DFT results

wurtzite gallium nitride (P6₃mc, no. 186), Be_Ga-As_N, charge state -1 by r²SCAN (remark: such values missed their lab check) → mean initial-state N 1s binding energy shift of 3 atoms at 2.2 Å from the defect centre, relative to the pristine crystal -0.84 eV, N 1s XPS binding energy shift from the pristine host (initial-state approximation, one atom 3.2 Å away from the defect center) -0.55 eV